LDA gives Pt2GeSi in P4/nmm a formation energy of -0.55 eV per atom.
GW (G0W0 from HSE06) gives Pb3ZnSSe3 in Amm2 (pressurized to 1 GPa) a calculated band gap of 0.90 eV.
PBEsol predicts that ordered RbTe0.5Se0.5S2 in P1 has a volume of 30.4 Å³ per atom.
HSE06 gives Y2TaNbSi2 in P-4m2 a formation energy of -0.72 eV per atom.
r2SCAN predicts that PdAuAgIn in F-43m has a calculated band gap of 0.00 eV.
r²SCAN+D3(BJ) predicts that C18H16S2 in P21/c (remark: doubtful: two programs disagree under rVV10) has a lattice constant b of 7.885 Å.
r2SCAN predicts that CaAu4In2Sn in R-3m (remark: doubtful: it includes the strain energy of another functional's geometry) has a formation energy of -0.33 eV per atom.
r2SCAN gives CrMn2Cu in Fm-3m a magnetic moment of 2.94 μB per atom.